Calculated properties

Task: estimate the HSE06 result for substitutional sulfur in diamond cubic silicon (charge +1, spin 1/2, about Td symmetry, nucleus: Si with 4 Si at 2.35 to 2.36 Å, 4.5 Å from the atom with the most spin, mean of 6 alike) (remark: the isotropic part lacks core polarization).
Answer: isotropic part of the ²⁹Si hyperfine tensor -3.19 MHz and axial spin-dipolar term b of the ²⁹Si A-tensor (A∥ = a_iso + 2b) 0.08 MHz

Task: estimate the r2SCAN+rVV10 result for the band of the skeletal bend at N bonded to two C, Ru and Ti (2 modes per cell) at the reacting site after the step Ti(NMe2)4 → Ti(NMe2)3* + NMe2* on clean (0001) surface of ruthenium (supercell cross-section 1.0 nm²) (remark: such values missed their lab check in r2SCAN+rVV10; the product may have lower forms).
Answer: harmonic band position averaged over modes with intensities as weights 455 cm^-1 and harmonic frequency with H replaced by D 398 cm^-1

Q: What does r²SCAN give for an In atom (bonded to 5 O; 3.81 Å from the defect) at an O vacancy with one H 2.2 Å away (charge -1; as H on metal; the missing O was bonded to 4 Zn; the metals nearest to the vacant site are Zn at 1.6 Å, Zn at 1.6 Å, Zn at 1.9 Å, Zn at 2.3 Å and Zn at 3.4 Å) in In-Zn-O in the amorphous phase (In:Zn at. ratio 1:5) (remark: not checked against measurements; a learned potential made the glass; it may ionize in a larger cell; metals trap two of the electrons, and in HSE06 such forms are almost never as stable as charge +1; without the cell's charged background, about 0.2 eV higher per unit of positive charge; with the core hole its sign may differ)?
A: The initial-state contribution to the In 1s binding energy shift from the average over In atoms in the defect-free film is 0.02 eV and the In 1s BE shift (initial state only, same atom, defective minus pristine) is -0.01 eV.

Task: estimate the r²SCAN result for a Ga atom (bonded to 4 O at 1.83 to 1.91 Å) (the lower in coupling of 2 such) in Ga₂O₃ in the amorphous state (quenched, defect-free, sample ID 5) (remark: such values missed their lab check; a learned potential made the glass).
Answer: ⁷¹Ga quadrupole coupling constant (C_Q) -28.0 MHz and EFG asymmetry parameter η 0.18

Q: What does r2SCAN+rVV10 give for a free-standing wurtzite (P6_3mc) GaN(0001) slab with 7 cation layers (2×2 cell, 3 OH⁻ on the positive face and 3 H⁺ on the negative face, 1 Y substituting Ga per 35 Å² cell, dopants in the outermost cation layer of the negative face) (remark: this method missed its lab check)?
A: The segregation energy ΔE_seg (zero for Y at the film centre, negative = more stable) is -0.045 eV per Y.

Task: estimate the ωB97X-D3(BJ) result for the gas-phase protolysis NbClF4 + HCl → NbCl2F3 + HF.
Answer: change in entropy from reactants to products at 298 K and 1 bar -2.4 J/(mol K) and ZPE contribution to the enthalpy of reaction 3.9 kJ/mol

Q: What does transition-state theory on HSE06-D3(BJ)//r2SCAN+rVV10 with a CCSD(T) cluster correction give for the etch step (*O)2SiF2 + HF(g) + H2O(g) → (*O)SiF3 + *OH + H2O(g) (HF breaking the Si-O back bond, with H2O as the proton's relay; once the site has reacted with 1 HF) on α-cristobalite SiO₂(101) with a surface NH₂ density of 4.9 nm⁻² (supercell cross-section 1.63 nm²) (remark: r2SCAN+rVV10 missed its lab check on barriers; the surface is metastable, as it has a lower form)?
A: The log₁₀ of the surface reaction rate constant k (s⁻¹) from the adsorbed state at 25 °C is -12.1, the log₁₀ of the surface reaction rate constant k (s⁻¹) from the adsorbed state at 250 °C is -2.3 and the log₁₀ of the surface reaction rate constant k (s⁻¹) from the adsorbed state at 600 °C is 3.0.

Q: What does r2SCAN ΔSCF on r2SCAN+rVV10 geometries give for an N atom (in C8H25HfN4; bonded to 2 C and Hf; one of 3 alike) of reacted Hf(NMe2)4 (turned into C8H25HfN4 (with H from the slab, on N and O)) on aminated (001)-oriented monoclinic HfO₂ with surface densities of 3.8 nm⁻² for bridging NH₂ and 3.8 nm⁻² for bridging OH (at a coverage of 0.95/nm²) (remark: not checked against measurements; the surface is metastable, as it has a lower form; other products may be lower)?
A: The N 1s core-electron binding energy shift (ΔCEBE) relative to N coordinated by 2 C and one Hf in the free TDMAH molecule is -0.90 eV, the N 1s BE shift due to initial-state effects, relative to N with bonds to 2 C and Hf in Hf(NMe2)4 vapor is 0.02 eV and the N 1s final-state shift referenced to N bonded to 2 C and Hf in gaseous TDMAHf is -0.92 eV.

Task: estimate the RPBE on r2SCAN geometries result for silicon-site tin in TaSi₂ (tantalum disilicide) in P6₂22 (remark: not checked against measurements).
Answer: Sn impurity formation energy, referenced to bulk Sn and bulk Si 1.77 eV

Q: What does r2SCAN ΔSCF on r2SCAN+rVV10 geometries give for an F atom (in BF2; bonded to B, and to Al of the surface) of reacted BF3 (split into BF2 (on Al and N) and F (on Al)) on clean AlN(101̄0) surface (at a coverage of 1.08/nm²) (remark: not checked against measurements; other products may be lower)?
A: The chemical shift ΔEb of the fluorine 1s binding energy relative to fluorine bonded to boron in BF₃ vapour is -1.50 eV, the F 1s CLS in the initial-state approximation, relative to F bonded to B in isolated BF₃ molecules is 0.90 eV and the final-state relaxation contribution to the F 1s chemical shift from fluorine bonded to boron in the free BF₃ molecule is -2.40 eV.

Task: estimate the PBE0-D3(BJ)//ωB97X-D3(BJ) result for electron-impact dissociative ionization of gaseous TiCl₃(hfac) to neutral TiCl₃ and a rearranged hfac⁺ cation, with 2 electrons leaving (hfac: hexafluoroacetylacetonato) (remark: not checked against measurements).
Answer: 0 K thermochemical threshold energy 13.73 eV

Task: estimate the PBEsol on r2SCAN geometries result for Ir migration by the vacancy mechanism in HfC in Fm-3m (on C's site, paired with a vacancy of C) (remark: the same calculation in r2SCAN missed its lab check).
Answer: extrinsic diffusion activation energy (fixed vacancy concentration) 2.81 eV

Task: estimate the HSE06 result for a Si vacancy with added H near the interface of nitrided SiO2 on 4H-SiC(11-20) (interface 1, depth 2.2 Å on the 4H-SiC side) (remark: one site in one model; the defect moves or rebonds away from this site; the passivant doesn't stay bonded at the defect; includes a wider rearrangement of the stack; its depth differs with its charge; not checked against measurements).
Answer: hydrogen binding energy (positive when bound, relative to the free atom) for a charge-conserving reaction at q = +2 2.31 eV

Task: estimate the HISS result for interstitial O near the interface of amorphous SiO2 on amorphous InGaZnO4 (5.7 Å into the amorphous InGaZnO4 from interface 1, bonded to 1 In + 1 O + 1 Zn at charge +2, bonded to 2 Ga + 1 In + 1 Zn at charge -2) (remark: one site in one model; includes a wider rearrangement of the stack; the defect moves or rebonds away from this site; not converged with the cell's size; its depth differs with its charge; the same calculation in HSE06 missed its lab check).
Answer: E(0/-2) − EV, with EV of amorphous InGaZnO₄ 2.44 eV

Q: What does r²SCAN give for zirconium-site lead in monoclinic zirconium dioxide in P2₁/c (total magnetic moment 0 μB for q = 0 and 1 μB for q = -1) (remark: one charge is never the lowest (negative U))?
A: The ΔQ in the one-dimensional configuration coordinate diagram (0/-1) is 1.64 amu^½ Å and the largest atomic displacement between the 0 and -1 charge states is 0.14 Å.

Q: What does transition-state theory with Eckart tunneling on ωB97M-V//ωB97X-D3(BJ) give for the gas-phase protolysis SiH(N(CH3)2)3 + CH3SH → SiH(N(CH3)2)2(SCH3) + HN(CH3)2 (remark: this method missed its lab check on rates; part of the path wasn't followed, so the barrier may be higher)?
A: The base-10 logarithm of the limiting high-pressure rate constant k∞ in cm³ molecule⁻¹ s⁻¹ at 100 °C is -25.7, the base-10 logarithm of the limiting high-pressure rate constant k∞ in cm³ molecule⁻¹ s⁻¹ at 200 °C is -23.5, the base-10 logarithm of the limiting high-pressure rate constant k∞ in cm³ molecule⁻¹ s⁻¹ at 300 °C is -22.1 and the base-10 logarithm of the limiting high-pressure rate constant k∞ in cm³ molecule⁻¹ s⁻¹ at 400 °C is -21.0.

Task: estimate the rev-vdW-DF2 with spin-orbit coupling result for a bilayer of SnSSe (S-Sn-Se from the bottom) in AbC AbC stacking (stacking sequence read from the bottom up, capital letters denote anions) (remark: not checked against measurements).
Answer: VB edge position at Γ relative to E_vac on the upper side -5.861 eV, VBM weight on layer 1 from the bottom 98 %, VBM weight on layer 2 from the bottom 2 %, CBM at M vs. vacuum (top surface) -5.307 eV, fraction of the CBM state localized on layer 1 from the bottom 23 % and fraction of the CBM state localized on layer 2 from the bottom 77 %

Task: estimate the RPBE result for Mo substituting for Co at the coincidence interface of Si-terminated CoSi₂(111) with N-terminated WC-type TaN(0001) (interfacial solute density of one atom per 0.86 nm², 7:12 surface cells in coincidence at 10.9°, TaN side strained by -2.2% and -2.2%) (remark: not checked against measurements; an idealized interface, with no sites tried inside the TaN; a lower structure may exist; the clean interface may be only metastable).
Answer: segregation energy from its most stable form, off the lattice sites beside an empty Co site, in bulk CoSi2 (negative if bound) (most stable site) -2.11 eV

Q: What does RPBE ΔSCF on r2SCAN+rVV10 geometries give for a C atom (bonded to H, 2 C and Ru, and to W of the surface) of intact adsorbed (benzene)(1,3-cyclohexadiene)ruthenium on clean (110) surface of tungsten (at a coverage of 0.88/nm²) (remark: its lab check passed, but had no case like this; partly dissociated, with a bond stretched by over 18%)?
A: The C 1s binding energy (referenced to the Fermi level, calibrated to one measured line) is 284.47 eV.

Q: What does r2SCAN on HSE06 geometries give for F on C's site next to Mg on Si's site in 4H-SiC in P63mc (4H polytype, charge 0, spin 1/2, on the hexagonal site of C and the quasi-cubic site of Si, about C1 symmetry, nucleus: Si with 4 C at 1.88 to 1.89 Å, 2.92 Å from the atom with the most spin) (remark: this charge is never the stable one; the isotropic part lacks core polarization)?
A: The isotropic part of the ²⁹Si hyperfine tensor is -37.3 MHz and the axial spin-dipolar term b of the ²⁹Si A-tensor (A∥ = a_iso + 2b) is -2.56 MHz.

Task: estimate the r2SCAN+rVV10 result for a free-standing (101) film of 6 cation layers cut from anatase (I41/amd) TiO2 (2×1 cell, bare, doped with 1 Si for Ti per 39 Å² cell, dopants in the middle layers) (remark: not checked against measurements).
Answer: mean effective coordination number (ECoN) of Si 5.9, mean Si–ligand bond length 1.802 Å, ⟨q_Bader⟩ of Si 3.25 e and avg. bond-vector change (far from dopants) 0.02 Å

Task: estimate the HSE06 result for silicon-site manganese in sinoite (disilicon dinitride oxide) (charge -2, spin 5/2, about C1 symmetry, nucleus: O with 1 Si at 1.56 Å and 1 Mn at 1.92 Å, 1.92 Å from the atom with the most spin).
Answer: smallest-magnitude principal value of the ¹⁷O hyperfine tensor -4.78 MHz, principal component of A(¹⁷O) with the second-largest magnitude -5.13 MHz, ¹⁷O principal hyperfine coupling constant (largest in magnitude) -6.94 MHz and core spin-polarisation contribution to A_iso(¹⁷O) 1.40 MHz

Q: What does r2SCAN+rVV10 give for a gain peak (mostly the N-H stretch of hydrogen-bonded NH2 bonded to Hf and Si; the lower in wavenumber of 2 such) in the infrared difference spectrum (after less before, reacting groups only, field normal to the surface, 20 cm-1 line width) of the step N-HfCl3* + NH3 → N-HfCl2(NH2)* + HCl (earlier: HfCl4 binds at N-H and loses Cl as HCl) on β-Si₃N₄(0001) with 6.0 NH₂/nm² and 6.0 NH/nm² (supercell cross-section 1.5 nm²) (remark: such values missed their lab check in r2SCAN+rVV10; the product may have lower forms)?
A: The wave number (harmonic) is 3194 cm^-1.

Q: What does r2SCAN+rVV10//rev-vdW-DF2 give for N₂H₄* → 2 NH₂* on acac-precovered Ir(111) (1.9 acac/nm²) (1.61 nm² cell, acac: acetylacetonate) (remark: the same calculation in rev-vdW-DF2 missed its lab check on clean surfaces' barriers; the clean surface's cell may differ in width)?
A: The difference in gas-referenced transition-state energy between the covered and clean surfaces (covered − clean) is 0.12 eV.

Task: estimate the r2SCAN+rVV10 with HSE06 band edges + a polaron self-interaction correction result for an interstitial fluorine atom in Mg₃CdTe₄ in P4̄3m (ordered alloy, under the most favorable growth conditions for the defect, Δμ_F = -4.83 eV relative to the elemental phase) (remark: a lower state may be missing; not checked against measurements).
Answer: formation energy in the 0 charge state with the Fermi level at the valence band maximum 1.85 eV

Task: estimate the r2SCAN+rVV10 result for a Pt atom (in C3H9Pt; bonded to 3 C, and to 4 Al of the surface) of reacted Pt(MeCp)Me3 (split into C3H9Pt (on Al) and C6H7 (on Al)) on clean (111) surface of aluminum (at a coverage of 0.91/nm²) (remark: other products may be lower).
Answer: shortest Pt–C bond length 2.13 Å, longest Pt–C bond 2.20 Å, shortest Pt(adsorbate)–Al(surface) bond length 2.52 Å, Pt-Al bond length to surface (max) 2.62 Å and vertical distance above the highest heavy atom of the adsorbate-free surface 2.0 Å

Q: What does rev-vdW-DF2 give for RhF6 adsorbed on Rh(111) precovered with 9.9 Si per nm² (1.01 nm² cell) (remark: an adsorbed state may be short-lived; it may split as it lands)?
A: The q_ads (Bader) is -2.55 e, the work-function difference between the surface with and without the adsorbate is 1.49 eV and the highest-frequency harmonic mode of the adsorbate is 628 cm^-1.

Q: What does r²SCAN give for an O atom (bonded to 1 Ga and 2 Zn; 2.73 Å from the defect) at interstitial H (charge +1; as a hydroxyl; nearest metals Zn at 2.5 Å, Ga at 2.5 Å, Zn at 2.5 Å, Zn at 2.6 Å and Zn at 2.7 Å) in Ga-Zn-O in the amorphous phase (Ga:Zn at. ratio 1:5) (remark: such values missed their lab check; a learned potential made the glass)?
A: The electric quadrupole coupling constant C_Q of the O-17 nucleus is 5.10 MHz and the EFG asymmetry parameter η is 0.82.

Task: estimate the r²SCAN result for interstitial fluorine at the commensurate interface between Ru(0001) and silicon-terminated CoSi₂(111) (one solute per 0.86 nm² of interface, lattice-matched at 7:13 surface cells with a 5.2° twist, mismatch strain of 2% and 2% taken up by Ru) (remark: not checked against measurements; an idealized interface, with no sites tried inside the Ru; the conductor would break within itself first).
Answer: free-surface segregation energy from its most stable form, which pushes one Co off its site into an interstice, in bulk CoSi2 (negative if bound) (solute on the Ru fracture surface) -2.58 eV

Task: estimate the RPBE//r2SCAN+rVV10 result for the reaction ZnEt2 → ZnEt* + Et* (dissociative adsorption) on bare wurtzite ZnO(10-10) (1.34 nm² cell) (remark: not checked against measurements).
Answer: adsorption energy prior to reaction, negative for binding -0.18 eV, energy of reaction, from isolated reactants to product -0.23 eV and product energy referenced to the separated reactants, at the energetically preferred site found -0.35 eV

Q: What does harmonic transition-state theory on optB88-vdW//rev-vdW-DF2 give for the reaction Cu(P(CH3)3)(acac)* → Cu(CH3C(O)CHC(CH2)O)(P(CH3)3)* + H* on Al/Cu-terminated η2-CuAl(001) (axes b < c < a) (acac: acetylacetonate) (remark: the same calculation in rev-vdW-DF2 missed its lab check on barriers)?
A: The 200 °C forward rate constant, log10(k/s⁻¹) is 7.0, the 300 °C forward rate constant, log10(k/s⁻¹) is 7.8, the 400 °C forward rate constant, log10(k/s⁻¹) is 8.4 and the log10 of the fraction of gas-phase collisions with the surface that lead to reaction at 300 °C is 0.0.

Task: estimate the rev-vdW-DF2 result for an intralayer Co interstitial in free-standing monolayer InSe (remark: such values missed their lab check).
Answer: trap level Et − Ev (+2/+1) -0.84 eV, trap depth Ec − Et (+2/+1) 2.30 eV, position of the +2/+1 defect transition level relative to E_vac -7.00 eV, trap level Et − Ev (+1/0) 0.40 eV, donor ionization energy (+1/0) 1.07 eV and position of the +1/0 defect transition level relative to E_vac -5.76 eV